Task: estimate the r2SCAN meta-GGA result for cubic Y4C3 [I-43d, cubic].
Answer: electric field gradient (EFG) Vzz at yttrium nuclei 4.21 ×10²¹ V/m², asymmetry parameter of the electric field gradient at Y 0.00, electric field gradient (EFG) Vzz at carbon nuclei 2.36 ×10²¹ V/m² and asymmetry parameter of the electric field gradient at C 0.00

Q: What does r2SCAN meta-GGA give for WPd2 [Immm]?
A: The electric field gradient (EFG) Vzz at tungsten nuclei is -5.52 ×10²¹ V/m², the asymmetry parameter of the electric field gradient at W is 0.61, the electric field gradient (EFG) Vzz at palladium nuclei is -3.74 ×10²¹ V/m², the asymmetry parameter of the electric field gradient at Pd is 0.35, the absolute value of eQV_zz/h at the palladium nucleus is 59.7 MHz and the max. NQR freq. (Pd) is 17.5 MHz.